DFT results

formula, symmetry, system, functional, remark, result
InGaZnO₄ with an amorphous structure, -, "In atom (with a share of the trapped electrons; neighbours O at 2.13, 2.13, 2.15 and 2.34 Å; nearest metal In at 2.92 Å; 5.3 Å from the defect) at interstitial H (charge -1; as a hydroxyl; nearest metals Zn at 2.4 Å, Ga at 2.6 Å, In at 2.6 Å, In at 2.9 Å and Zn at 3.2 Å)", r²SCAN ΔSCF, "not checked against measurements; a learned potential made the glass; it may ionize in a larger cell; metals trap two of the electrons, and in HSE06 such forms are almost never as stable as charge +1; includes a lasting rearrangement of the glass; without the cell's charged background, about 0.2 eV higher per unit of positive charge", core-level In 3d binding-energy shift (relative to its element's mean in the defect-free film) -0.22 eV
amorphous ternary oxide containing indium and zinc in a mole ratio of 5 to 1, -, "O atom (bonded to 4 In; 2.85 Å from the defect) at an O vacancy (charge 0; the missing O was bonded to 3 In and 1 Zn; nearest metals In at 1.8 Å, Zn at 2.4 Å, In at 2.6 Å, In at 2.7 Å and In at 3.0 Å)", HSE06 on r²SCAN geometries, such values missed their lab check; a learned potential made the glass; it may ionize in a larger cell, quadrupole coupling C_Q of ¹⁷O -0.73 MHz
"Pd single atom on pristine InSe monolayer, free-standing", -, -, RPBE on r²SCAN+rVV10 geometries, not checked against measurements, barrier to pass through the sheet from its deepest site 1.40 eV
copper on the boron site in freestanding monolayer h-BN, -, -, HSE06, such values missed their lab check, transition level above valence band (0/-1) 2.85 eV; transition level relative to the vacuum level (0/-1) -3.72 eV
"dysprosium-doped ZrO₂ in the polar Pca2_1 phase, Dy on 6.25% of cation sites with compensating V_O on 1.56% of O sites", -, "stress-free, one quasi-random Zr30Dy2O63 cell, single domain, axis 1 the long one and 3 along the polarization as counted from fluorite", r2SCAN, not checked against measurements, "piezoelectric constant d33 -1.8 pm/V; piezoelectric constant d31 -2.7 pm/V; piezoelectric constant d32 -3.2 pm/V; piezoelectric constant d15 -3.3 pm/V; piezoelectric constant d24 8.9 pm/V; piezoelectric constant d33,f of a clamped film (along c) -3.63 pm/V"
amorphous-phase SiO₂, -, "reaction Si-O + NH3 → Si-NH2 + H-O of one molecule with one Si-O bond, lowest found in a search over such bonds", PBE0-D3(BJ) on r²SCAN+rVV10 geometries, the same calculation in r2SCAN+rVV10 missed its lab check on reaction energies; a learned potential made the glass, "reaction energy (from the free gas and the empty glass, negative if favourable) -0.42 eV"
otherwise adsorbate-free Ge(001)-(2×1), -, "reaction SiH2Cl* → SiH2* + Cl* (decomposition of an adsorbed fragment; the group's Cl moves to a surface Ge atom that is three or more bonds from its site, and its Si atom bonds to a surface Ge atom that is two bonds from its site) at the two atoms of one dimer (Ge-SiH2Cl and Ge-Cl), 2.56 nm² cell", r²SCAN+rVV10, not checked against measurements, "reaction energy (to the product, at the best site found) -0.02 eV"
wurtzite AlN with 16.7% Mg and 8.33% Ta on the cation sublattice, -, "(0001) film at 0% biaxial strain, one quasi-random Al36Mg8Ta4N48 cell, uniform polarization reversal through the layered hexagonal structure", r2SCAN, the same calculation in r2SCAN+rVV10 missed its lab check; real films switch at far lower fields, intrinsic coercive field from the path's steepest slope (forward) 30.8 MV/cm; intrinsic coercive field from the path's steepest slope (backward) 29.2 MV/cm
adsorbed HCHO on Al/Ir-terminated IrAl(110), -, -, rev-vdW-DF2, -, shortest bond from adsorbate C to surface Ir 2.14 Å; shortest bond from adsorbate O to surface Al 1.85 Å; shortest bond from adsorbate O to surface Ir 2.26 Å; C-H bond length within the adsorbate 1.10 Å; C-O bond length within the adsorbate 1.45 Å
"hydroxylated monoclinic HfO2(-111), with 2.3 terminal OH and 2.3 bridging OH per nm²", -, "band of the antisymmetric Hf-O stretch of O bonded to four Hf (mixed with the skeletal bend at Hf bonded to two Cl and three O; skeletal bend at Hf bonded to six O; one mode per cell) at the reacting site before the step (O)2HfCl2* + H2O → (O)2HfCl(OH)* + HCl (earlier: HfCl4 binds at O-H and loses Cl as HCl, then the grafted group loses Cl as HCl to another O-H), 1.3 nm² cell", PBEsol, -, mean length of the stretching bonds 2.088 Å
amorphous In-Ga-Zn oxide (In:Ga:Zn = 10:1:1), -, nearest metal to an H on metal at an O vacancy holding one H (charge -1; with two electrons trapped on metals), r2SCAN, "such values missed their lab check, which had only other elements; a learned potential made the glass; most sites may ionize in a larger cell; some sites include a lasting rearrangement of the glass; most sites are probably less stable than at charge +1", size of the quadrupole coupling C_Q of ¹¹⁵In (mean over 7 sites where that is In) 208 MHz; size of the quadrupole coupling C_Q of ¹¹⁵In (lowest of 7 sites where that is In) 119 MHz; size of the quadrupole coupling C_Q of ¹¹⁵In (highest of 7 sites where that is In) 303 MHz; scatter (1σ) of the size of the quadrupole coupling C_Q of ¹¹⁵In (over 7 sites where that is In) 73 MHz
Pt₃Hf₂, I4/mmm, r2SCAN structure, HSE06, the lattice has imaginary phonons at 295 K in one or more functionals, mean Fermi velocity 7.61 ×10⁵ m/s